Simulation summary

When ZrMoN2 (P6_3/mmc, hexagonal) is calculated with r2SCAN meta-GGA, the modulus of elasticity in shear is 126 GPa and the Young's modulus (Y) is 330 GPa.
We ran r2SCAN meta-GGA on Nb2Fe3Al (P6_3/mmc, hexagonal) and found that its modulus of elasticity in shear is 90 GPa and its Young's modulus (Y) is 228 GPa.
We ran r2SCAN meta-GGA on Ca9Sn3O2 (P-3m1, trigonal) and found that its modulus of elasticity in shear is 43 GPa and its Young's modulus (Y) is 100 GPa.
We ran DFT (PBEsol) on ZrN (zirconium nitride) (P6_3/mmc, hexagonal) and found that its modulus of elasticity in shear is 127.7 GPa and its Young's modulus (Y) is 326 GPa. Experiment gives ZrN (fcc, Fm-3m) a Young's modulus of 510 GPa. Experiment gives ZrN (rock salt, Fm-3m) a shear modulus of 153 GPa (average shear modulus).
We ran r2SCAN meta-GGA on MgNbO3 (R3c, rhombohedral) and found that its modulus of elasticity in shear is 86 GPa and its Young's modulus (Y) is 222 GPa.
When NaHgSb (P6_3mc, hexagonal) is calculated with r2SCAN meta-GGA, the modulus of elasticity in shear is 21 GPa and the Young's modulus (Y) is 53 GPa.
When HgMnS2 (I-42d, tetragonal) is calculated with r2SCAN meta-GGA, the modulus of elasticity in shear is 16 GPa and the Young's modulus (Y) is 44 GPa.
When Ca(BrO3)2 (P-3) is calculated with r²SCAN+rVV10, the modulus of elasticity in shear is 19 GPa and the Young's modulus (Y) is 48 GPa.
We ran r2SCAN meta-GGA on V4O5 (I4/m, tetragonal) and found that its modulus of elasticity in shear is 100 GPa and its Young's modulus (Y) is 255 GPa.
When CrRuSi2 (P2_1, monoclinic) is calculated with r2SCAN meta-GGA, the modulus of elasticity in shear is 127 GPa and the Young's modulus (Y) is 316 GPa.
We ran r²SCAN+U on MnMoBO4 (Pnma, orthorhombic) and found that its modulus of elasticity in shear is 71 GPa and its Young's modulus (Y) is 186 GPa.
When LiBaB8 (P4mm) is calculated with r2SCAN meta-GGA, the modulus of elasticity in shear is 127 GPa and the Young's modulus (Y) is 295 GPa.